First-principles data

At the DFT-r2SCAN level, RbPN2 (C2/c) shows an average atomic basin volume of rubidium from Bader analysis of 27.1 Å3, an average atomic basin volume of phosphorus from Bader analysis of 3.9 Å3 and an average atomic basin volume of nitrogen from Bader analysis of 20.1 Å3.